DFT results

monoclinic HfO2 in P21/c, Ca on Hf's site next to interstitial H, net spin 1 μB at charge 0 and 0 μB at charge -1 by DFT-r2SCAN (remark: one charge is never the lowest (negative U); the host also self-traps holes; such energies were too low in their lab check) => vertical absorption energy for exciting a valence band electron to the defect at charge 0 1.10 eV
monoclinic ZrO2, Be_Zr defect, total spin moment of 1 μB in the -1 charge state and 0 μB in the -2 charge state by DFT-HSE06 (remark: it has rearranged away from the named sites; one charge is never the lowest (negative U); the host also self-traps holes; such energies were too low in their lab check) => vertical absorption energy for exciting a valence band electron to the defect at charge -1 2.50 eV
anatase TiO2 in I41/amd, vacancy of Ti, net spin 2 μB at charge 0 and 1 μB at charge -1, in a metastable form at charge 0 by DFT-r2SCAN (remark: one charge is never the lowest (negative U); the host also self-traps holes; such energies were too low in their lab check) => vertical absorption energy for exciting a valence band electron to the defect at charge 0 2.24 eV
beta-Ga2O3, S_O-V_O, O sites: CN = 3 to Ga, d_avg = 1.91 Å, and CN = 4 to Ga, d_avg = 2.01 Å, M = 0 μB (q = +2), 1 μB (q = +1), metastable at q = +1 by DFT-HSE06 (remark: one charge is never the lowest (negative U); such energies were too low in their lab check) => E_abs for electron photoemission to the conduction band from q = +1 (vertical) 1.16 eV